Calculated properties

Formula, Symmetry, System, Theory, Remark, Result
Cl-terminated Ge(001)-(2×1), -, "reaction BH3(g) + Cl* → BH2* + HCl(g) (exchange with a surface group; the two bonds swap partners) at a surface Sn atom next to Ge, 2.56 nm² cell", HSE06-D3(BJ)//r2SCAN+rVV10, not checked against measurements; the saddle covers only part of the step, "forward reaction barrier from the adsorbed state 0.77 eV; transition-state energy relative to the separated reactants 0.18 eV; overall barrier height, largest energy difference between any state and a later, higher one, counting desorption 0.82 eV"
bare Rh(111), -, "C atom (in C2H4; bonded to 2 H and C, and to Rh of the surface; one of 2 alike) of the adsorbed product of the step Et* → CH2=CH2* + H* (earlier: Et is adsorbed alone), coverage 1.01 per nm²", RPBE ΔSCF on r2SCAN+rVV10 geometries, the product may have lower forms, C 1s core-level binding energy relative to E_F (calibrated against one experimental peak) 283.76 eV
SiHCl3 on Si-terminated Mo3Si(110) with 16.3 O atoms per nm² preadsorbed, -, 1.35 nm² cell, RPBE//rev-vdW-DF2, the same calculation in rev-vdW-DF2 missed its lab check on clean surfaces; the surface itself rearranges; the layer rearranges into a lower form than its reference; the search may have missed a lower arrangement of the layer; may include a further rebuilding of the surface; it binds differently on the clean surface, ΔΔE_ads vs. clean surface (positive = weaker binding) 0.00 eV
a-Zr2Al2O7, -, "reaction Zr-O + HCl → Zr-Cl + H-O of one molecule with one Zr-O bond, at one 2.32 Å bond picked as typical, with the attacked Zr bonded to 8 O, and the leaving O to 2 Al and 2 Zr at angles of 95°, 97° and 107° to the bond", r2SCAN+rVV10, this method missed its lab check on reaction energies; a learned potential made the glass; other bonds change too; the search is unsure in glasses with a metal; the molecule falls apart with no barrier; the attacked bond doesn't fully break, reaction energy relative to the gas-phase molecule and the pristine glass (negative = exothermic) 1.89 eV
amorphous SiO2 with a free OH coverage of 1.4 per nm², -, "reaction Si* + 2 AlCl3(g) → [2 Al in Si's place, with 2 Cl adsorbed]* + SiCl4(g) at a top Si atom (originally bonded to 4 O), 1.45 nm² cell", ωB97M-V//r2SCAN+rVV10, "not checked against measurements; a state may be metastable; another Si also takes a fifth neighbour, which the equation doesn't show; one patch of a glass that a learned potential made; the site is in a strained three-membered ring; the surface is metastable, as it has a lower form", energy of reaction for the conversion -2.42 eV
"O-substituted 2H-MoS2 (P63/mmc, 1% of S replaced, N_O = 3.7×10²⁰ cm⁻³)", -, "bulk layered crystal, periodic array of neutral dopants, at the undoped r2SCAN+rVV10 lattice, no spin-orbit coupling", r2SCAN on r2SCAN+rVV10 geometries, not checked against measurements, electron–dopant scattering potential (rms matrix element × cell volume) for states 0.79 Å⁻¹ apart and 0.01 eV from the band edge 6 eV Å³
amorphous In3GaZn2O8 with an amorphous Al2O3 overlayer, -, Ga atom (bonded to 4 O at 1.86 to 1.89 Å; 2.9 Å from the defect's centre; 1.2 Å into the amorphous In3GaZn2O8 from the interface) at an O vacancy (charge +2; 1.1 Å into the amorphous In3GaZn2O8 from the interface) in a stack, r2SCAN ΔSCF on HSE06 geometries, atoms' shifts narrowly missed their lab check; one small model of the interface; includes a wider rearrangement of the stack, ΔE_B(Ga 2p) relative to the same atom in the defect-free system 0.65 eV
anatase TiO2, I41/amd, "Y on Ti's site next to interstitial H, charge +1, spin 1/2, about Cs symmetry, nucleus: Ti with 6 O at 1.83 to 2.13 Å, 2.13 Å from the atom with the most spin", r2SCAN on HSE06 geometries, "a lower, rearranged state exists; in a test radical the isotropic part was over 25% off the all-electron value", isotropic hyperfine parameter a for ⁴⁷Ti 3.90 MHz; ⁴⁷Ti anisotropic hyperfine coupling b (A∥ = a + 2b) -0.17 MHz
reaction Ir(MeCp)(chd)* → Ir(cyclo[C(CH2)CHCHCHCH])(chd)* + H* on Ir(211) precovered with 1.6 (MeCp) per nm², -, "1.82 nm² cell, chd: 1,3-cyclohexadiene", harmonic transition-state theory on r2SCAN+rVV10//rev-vdW-DF2, "the same calculation in rev-vdW-DF2 missed its lab check on clean surfaces' barriers; an adsorbate's ring lies on the surface, and has nearly left its metal; may be too fast, as any rise to the separated fragments isn't counted", log10 of the forward rate constant in s⁻¹ at 200 °C 3.8; log10 of the forward rate constant in s⁻¹ at 300 °C 5.6; log10 of the forward rate constant in s⁻¹ at 400 °C 6.9
amorphous InGaZnO_x (In/Ga/Zn molar ratio 4/1/1), -, "O atom (bonded to 1 In and 3 Ga at 1.85 to 2.54 Å), defect-free, quenched sample 7", HSE06 on r2SCAN geometries, "such values missed their lab check; a learned potential made the glass; the sign means little, as η is near 1", C_Q (e²qQ/h) of ¹⁷O 3.33 MHz
gas-phase oxygen transfer Ir(Me-amd)(CO)2 + N2O → IrO(Me-amd)(CO)2 + N2, -, "Me-amd: N,N'-dimethylacetamidinate", r2SCAN-D4//ωB97X-D3(BJ), the same calculation in ωB97M-V missed its lab check on activation energies; spin-contaminated; a far lower saddle may exist, enthalpy barrier at 298 K with respect to the free reactants on the singlet potential energy surface 132.8 kJ mol⁻¹
cleavage of the Si–H bond in the SiGe cluster model SiH(GeH3)(OH)-H by aqueous F⁻, -, "3 further explicit waters, etchant at 1 mol/L, associative path", ωB97M-V/C-PCM//B3LYP-D4, "this method missed its lab check; the change with temperature is unreliable; rough, as its top isn't a saddle", "log₁₀(k_TST/s⁻¹) per bond (80 °C, [etchant] = 1 M) 0.2"
ZB gallium arsenide, -, "N-on-As substitution adjacent to a Se-on-As substitution, charge +1, Cs symmetry, local vibrational mode: the highest of 3", r²SCAN, -, fractional contribution of the defect's nitrogen atom to the kinetic energy of the mode 0.94; fractional contribution to the mode kinetic energy from a Ga neighbour 2.04 Å away from the N of the defect 0.04; angular deviation from ⟨111⟩ of the motion of the nitrogen atom in the defect 15 deg
amorphous In-Ga-Zn oxide (In:Ga:Zn = 10:1:1), -, "O atom (bonded to 2 In and 2 Zn; 3.07 Å from the defect) at an O vacancy with one H 3.6 Å away (charge -1; as H on metal; the missing O was bonded to 3 In and 1 Zn; the metals nearest to the vacant site are In at 1.7 Å, In at 2.0 Å, In at 2.3 Å, In at 3.5 Å and In at 3.9 Å)", r²SCAN, "not checked against measurements; a learned potential made the glass; it may ionize in a larger cell; metals trap two of the electrons, and in HSE06 such forms are almost never as stable as charge +1; without the cell's charged background, about 0.2 eV higher per unit of positive charge; with the core hole its sign may differ", "O 1s binding energy shift in the initial-state approximation, relative to the O mean in the pristine film 0.06 eV; initial-state contribution to the O 1s binding energy shift, referenced to the same atom with no defect present 0.07 eV"
adsorbed Al(acac)I2 on the aluminum-terminated (100) face of NiAl, -, acac: acetylacetonate, detailed balance with unit sticking on RPBE//rev-vdW-DF2, the same calculation in rev-vdW-DF2 missed its lab check on binding energies, lg(k_des/s⁻¹) at T = 200 °C 1.4; lg(k_des/s⁻¹) at T = 300 °C 4.5; lg(k_des/s⁻¹) at T = 400 °C 6.7
"Ni(CH2CHCH2)2* → Ni(CH2CHCH2)(CH2CCH2)* + H* on δ-Ni2Si(100) (b < a < c), Ni-terminated, 13.4 Si nm⁻² precoverage", -, 1.05 nm² cell, rev-vdW-DF2, "the barrier may be far too high, as the path may not begin at the reactant's lowest pose; the surface itself rearranges; DFT didn't follow the whole path", breaking C-H bond distance at the TS 1.59 Å; modulus of the imaginary harmonic frequency of the transition structure on a rigid slab 1057 cm-1; net atomic Bader charges summed over the adsorbate in the transition state -2.08 e; ΔZPE‡ (forward) -0.20 eV
cobalt disilicide, "Fm-3m, cubic", Fe hopping between interstitial positions, optB86b-vdW on r2SCAN geometries, -, μ(Fe) at the transition state 1.25 Bohr magnetons
a free-standing (100) film of 6 cation layers cut from polar orthorhombic (Pca21) HfO2, -, "polar axis c, 1×2 cell, bare, doped with 2 Sm for Hf and 1 O vacancy per 51 Å² cell, dopants in the outermost cation layer", r2SCAN+rVV10, not checked against measurements; the doped film is only metastable, "average bond-vector distortion on doping, cation layer 1 counted from the dopant side 0.85 Å; average bond-vector distortion on doping, cation layer 2 counted from the dopant side 0.35 Å; average bond-vector distortion on doping, cation layer 3 counted from the dopant side 0.14 Å; average bond-vector distortion on doping, cation layer 4 counted from the dopant side 0.03 Å; average bond-vector distortion on doping, cation layer 5 counted from the dopant side 0.02 Å; average bond-vector distortion on doping, cation layer 6 counted from the dopant side 0.01 Å"
the reaction Al(CH3)2ClI* + Cu* → Al(CH3)ClI* + Cu(CH3)* on Al/Cu-terminated θ-CuAl2(101), -, -, harmonic transition-state theory on rev-vdW-DF2, this method missed its lab check on barriers, "log10 of the forward rate coefficient in s⁻¹ per surface site at 200 °C, for unit coverages of the reactants -0.8; log10 of the forward rate coefficient in s⁻¹ per surface site at 300 °C, for unit coverages of the reactants 1.4; log10 of the forward rate coefficient in s⁻¹ per surface site at 400 °C, for unit coverages of the reactants 3.0; log10 of the backward rate constant in site⁻¹ s⁻¹ at 300 °C and unit coverages 0.7"
layered hexagonal (held flat) ZnO with Ca on 25% of the cation sites, -, "clamped to the wurtzite phase's (0001) plane at +3% biaxial strain, one quasi-random Zn36Ca12O48 cell", HSE06 on r2SCAN+rVV10 geometries, not checked against measurements, energy relative to the wurtzite film 91.9 meV per formula unit
near-interface N dangling bond back-bonded to two Si for Si3N4 on Si(001), -, "1.6 Å into the amorphous Si3N4 from interface 1, total charge 0, reaction: N-H → bare N + H in a nearby bond", r²SCAN, one path at one site in one model; the bonds that change differ from those named; the products have a lower arrangement; only H's modes are counted; not checked against measurements, "zero-point vibrational energy (ZPVE) correction to the forward barrier height, with H -0.199 eV; zero-point correction to the forward migration or reaction barrier for ²H -0.141 eV; ΔE_ZPE,rev (H) -0.053 eV; zero-point shift of the backward barrier, ²H -0.038 eV; ZPE(final state) − ZPE(initial state), H isotope -0.146 eV; zero-point energy correction to the reaction energy, with deuterium -0.103 eV"
amorphous InGaZnO_x (In/Ga/Zn molar ratio 2/3/1), -, "Ga atom (bonded to 4 O; 3.75 Å from the defect) at an O vacancy (charge +2; the missing O was bonded to 2 Ga and 1 Zn; nearest metals Ga at 1.7 Å, Ga at 2.3 Å, Zn at 2.5 Å, Ga at 3.4 Å and Zn at 3.7 Å)", r²SCAN, "not checked against measurements; a learned potential made the glass; includes a lasting rearrangement of the glass; without the cell's charged background, about 0.2 eV higher per unit of positive charge; with the core hole its sign may differ", "Ga 1s binding energy shift in the initial-state approximation, relative to the Ga mean in the pristine film 0.13 eV; initial-state contribution to the Ga 1s binding energy shift, referenced to the same atom with no defect present 0.03 eV"
nitrogen outdiffusion at the molybdenum (100) surface, -, "the most weakly bound atom of an adsorbed layer of 5.0 N atoms/nm² (4 per cell), with the others left on the surface, from its most stable site 2.15 to 4.3 Å deep to that up to 2.15 Å deep", BEEF-vdW on rescaled rev-vdW-DF2 geometries, not checked against measurements, overall activation barrier E_a (not ZPE-corrected) 1.94 eV
an adatom of Ti on free-standing monolayer WSe2 (2H) under 2% biaxial tension, -, -, HSE, such values missed their lab check, ε(1+/0) − E_v 0.52 eV; E_c − ε(1+/0) 1.27 eV; vacuum-aligned ε(+1/0) -5.04 eV
"graphene (free-standing) with a six-atom, single-ring hole whose 6 rim atoms each bear one H, plus one Br atom", -, -, transition-state theory on RPBE-D3(0) on r2SCAN+rVV10 geometries, "not checked against measurements; the atom probably desorbs more easily than it passes; rough, by a factor of ten or more; no tunnelling", "common logarithm of the rate per second of passage over the barrier through the sheet, from where it lands, at 25 °C -26.6; common logarithm of the rate per second of passage over the barrier through the sheet, from where it lands, at 400 °C -5.4"
amorphous Ga2O3, -, "Ga atom (bonded to 4 O; 3.35 Å from the defect) at an O vacancy holding one H (charge -1; as H on metal; the missing O was bonded to 3 Ga; nearest metals Ga at 1.6 Å, Ga at 1.9 Å, Ga at 2.1 Å, Ga at 3.2 Å and Ga at 3.4 Å)", HSE06 on r2SCAN geometries, such values missed their lab check; a learned potential made the glass; metals trap two of the electrons, ⁷¹Ga quadrupolar coupling constant C_Q 12.4 MHz
Si–N bond cleavage in SiF3-N(CH3)SiH3 (a cluster model of SiCN) by F⁻ in aqueous solution, -, "3 further explicit waters, etchant at 1 mol/L, associative path", ωB97M-V/SMD//B3LYP-D4, this method missed its lab check, "ΔG(separated reactants → reactant complex) at 25 °C 34.9 kJ mol⁻¹; ΔG of the first intermediate (adduct) vs. separated reactants at 25 °C -21.7 kJ mol⁻¹; free energy of the second transition state (formation of the Si–O bond) relative to the isolated reactants at 25 °C 8.5 kJ mol⁻¹; G(INT2, adduct) − G(separated reactants) at 25 °C 3.8 kJ mol⁻¹; G(TS3, 2 H transfers) − ΣG(isolated reactants) at 25 °C 14.7 kJ mol⁻¹; ΔG(separated reactants → adduct IM3) at 25 °C -56.9 kJ mol⁻¹"
nitrogen substituting for oxygen near the interface of amorphous HfO2 on amorphous InGaZn4O7, -, "0.7 Å into the amorphous HfO2 from interface 2, at a site bonded to 3 Hf", TASK, one site in one model; a metastable level in HSE06; includes a wider rearrangement of the stack; not converged with the cell's size; its depth differs with its charge; the same calculation in HSE06 missed its lab check, "E(+3/+2) − E_V, with E_V of amorphous InGaZn4O7 1.79 eV"
"Hf0.5Zr0.5O2 + 6.25 at.% Al + 6.25 at.% Ta (cation basis), orthorhombic Pbca, antipolar", -, "clamped to the polar phase's (001) plane at +2% biaxial strain, in its own lowest orientation, one quasi-random Hf14Zr14Al2Ta2O64 cell", r²SCAN, not checked against measurements, smallest pseudocubic lattice constant 4.911 Å; middle pseudocubic lattice parameter 5.110 Å; longest edge of the pseudocubic cell 5.379 Å
amorphous oxide of Ga and Zn in the atomic ratio 1:1, -, "Zn atom (bonded to 4 O; 3.85 Å from the defect) at an O vacancy holding one H (charge -1; as H on metal; the missing O was bonded to 2 Ga and 1 Zn; nearest metals Ga at 1.4 Å, Ga at 2.0 Å, Zn at 2.0 Å, Ga at 3.3 Å and Ga at 3.5 Å)", HSE06 on r2SCAN geometries, such values missed their lab check; a learned potential made the glass; metals trap two of the electrons; includes a lasting rearrangement of the glass, ⁶⁷Zn quadrupole coupling C_Q (eQV_zz/h) -30.1 MHz
bare Pt(111), -, "ordered monolayer of the carboxylic acid C13H26O2 (R-COOH → RCOO* + ½ H2, R = dodecyl), 3.75 molecules per nm², 1 per cell", optB88-vdW on rev-vdW-DF2 geometries, not checked against measurements; noisy by about 0.05 eV, work function of the bare surface 6.00 eV
tungsten growth reaction WCl5(gas) + 5/4 Si2H6(gas) → W(solid) + 5/2 SiCl2(gas) + 15/4 H2(gas), -, -, CCSD(T) with measured sublimation enthalpies, -, ΔH_rxn(298 K) -0.39 eV